Simulation summary

| formula | method | remark | reaction energy for separately adsorbed reactants and products [eV] |
|---|---|---|---|
| surface reaction CCCHCHCHO(ads) + O(ads) → CCCHCCHO(ads) + OH(ads) on Cu(111) | optB88-vdW//rev-vdW-DF2 | not checked against measurements | -0.13 |
| dissociation of adsorbed CH₃CH₂CH₂C into adsorbed CH₃CH₂CHC and H on Rh(111) | RPBE//rev-vdW-DF2 | not checked against measurements | 0.22 |